1. bare cubic TaN(100), distorted, surface Ta atom (bonded to 5 N, and to O of the adsorbate; 0.7 Å below the adsorbate-free surface's top heavy atom; one of 2 alike) beside intact adsorbed Mo(CO)6, coverage 0.65 per nm²: PBEsol ΔSCF on r2SCAN+rVV10 geometries (remark: its lab check passed, but had no case like this; the thin slab distorts; the surface is metastable, as it has a lower form; the slab is probably too thin, so it may be 0.4 eV off) ΔBE(Ta 4f7/2) vs. the substrate peak 0.02 eV